Computed values

Calculations on tetragonal MgHgSe2 in I-42d (light: 638, lifetime: 1, gap: HSE06, bands: semilocal) with HSE06, with r²SCAN's spin-orbit correction yield a calculated band-gap energy (E_g) in the PV cell of 1.60 eV.
Calculations on HgCdGeSiP4 in I-4 (light: lamp, lifetime: 1, gap: HSE06, bands: semilocal) with HSE06, with r²SCAN's spin-orbit correction yield a calculated band-gap energy (E_g) in the PV cell of 1.73 eV.
With HSE06, with r²SCAN's spin-orbit correction, we obtain for orthorhombic LiCu5Al6Te12 in P222_1 a calculated band-gap energy (E_g) in the PV cell of 2.18 eV.
Calculations on monoclinic TaOI2Br in C2/m (light: lamp, lifetime: 1, gap: G0W0, bands: semilocal) with G₀W₀@r²SCAN, with r²SCAN's spin-orbit correction yield a calculated band-gap energy (E_g) in the PV cell of 2.46 eV.
Calculations on In2AlTe3 in C2/m (light: sun, lifetime: 1, gap: HSE06, bands: semilocal) with HSE06, with r²SCAN's spin-orbit correction yield a calculated band-gap energy (E_g) in the PV cell of 1.42 eV.
Calculations on orthorhombic MgZn2Se3 in Cmc2_1 with HSE06, with r²SCAN's spin-orbit correction yield a calculated band-gap energy (E_g) in the PV cell of 2.76 eV.
Calculations on monoclinic Bi2Mg9Te6 in C2 (light: 520, lifetime: 1, gap: HSE06, bands: semilocal) with HSE06, with r²SCAN's spin-orbit correction yield a calculated band-gap energy (E_g) in the PV cell of 1.68 eV.
With HSE06, with r²SCAN's spin-orbit correction, we obtain for tetragonal AgGa3As2Se2 in P-4m2 a calculated band-gap energy (E_g) in the PV cell of 0.88 eV.
When LiInTe2 (I-42d) is measured, the band gap is 1.46 eV (chalcopyrite). Calculations on chalcopyrite lithium indium telluride (light: 520, lifetime: 1, gap: HSE06, bands: semilocal) with HSE06, with r²SCAN's spin-orbit correction yield a calculated band-gap energy (E_g) in the PV cell of 2.06 eV.
Calculations on monoclinic TeS7 in P2_1/c (light: 450, lifetime: 1, gap: HSE06, bands: semilocal) with HSE06, with r²SCAN's spin-orbit correction yield a calculated band-gap energy (E_g) in the PV cell of 2.54 eV.
With HSE06, with r²SCAN's spin-orbit correction, we obtain for orthorhombic LiCd2InTe4 in Pmn2_1 (light: lamp, lifetime: 1, gap: HSE06, bands: semilocal) a calculated band-gap energy (E_g) in the PV cell of 1.71 eV.
Calculations on tetragonal Cu5In2Ga3S10 in I-4 (light: 638, lifetime: 1, gap: HSE06, bands: semilocal) with HSE06, with r²SCAN's spin-orbit correction yield a calculated band-gap energy (E_g) in the PV cell of 1.74 eV.
Calculations on HgZn3Se4 in I-42m (light: lamp, lifetime: 1, gap: HSE06, bands: semilocal, shift: 0.18) with HSE06, with r²SCAN's spin-orbit correction and a shift set by hand (remark: with an input set by hand) yield a calculated band-gap energy (E_g) in the PV cell of 1.74 eV.
Calculations on triclinic ThTe2I2 in P-1 (light: 520, lifetime: 1, gap: HSE06, bands: semilocal) with HSE06, with r²SCAN's spin-orbit correction yield a calculated band-gap energy (E_g) in the PV cell of 1.92 eV.
Calculations on tetragonal CdZn3Si4As8 in P-4 (light: 638, lifetime: 1, gap: HSE06, bands: semilocal) with HSE06, with r²SCAN's spin-orbit correction yield a calculated band-gap energy (E_g) in the PV cell of 1.73 eV.
Calculations on tetragonal Li2AgAsS4 in I-4 (light: 520, lifetime: 1, gap: HSE06, bands: semilocal, shift: -0.45) with HSE06, with r²SCAN's spin-orbit correction and a shift set by hand (remark: with an input set by hand) yield a calculated band-gap energy (E_g) in the PV cell of 2.21 eV.